When a nitrogen-on-germanium antisite defect in magnesium germanium nitride (I-42d) (in equilibrium with the phases into which the crystal would decompose) is calculated with r2SCAN with HSE06 band edges, the formation energy at the VBM for charge state +1 is 6.26 eV, the formation energy at the VBM for charge state 0 is 8.46 eV and the formation energy at the VBM for charge state -1 is 11.50 eV.